{"formula": "NiCu2Zn", "sg": "P4/mmm", "case": "spin-orbit: if heavy", "xc": "DFT-r2SCAN", "ρ(300 K) for 8 nm × 8 nm wire (r2SCAN, SOC-corrected where applicable) [uOhm cm]": 15.2}
{"formula": "CsKSn2Sb2", "sg": "No. 156", "xc": "r2SCAN+rVV10", "net spin moment [μB per atom]": 0.00}